With r2SCAN, we obtain for the (100) surface of LaPtRhGe2 in P4/nmm (8.5 Å film) a vacuum work function of 4.05 eV. Calculations on a (100)-oriented surface of Sc2Ti2Ge2N in I4/mmm (10.0-Å-thick slab) with LDA yield a vacuum work function of 3.77 eV. With PBEsol, we obtain for a (100)-oriented surface of TaMo2Si6 in C2/m (5.9-Å-thick slab) a vacuum work function of 4.97 eV. Calculations on a (100)-oriented surface of Nb6MoCr in I4/mmm (4.5-Å-thick slab) with optPBE-vdW yield a vacuum work function of 4.53 eV.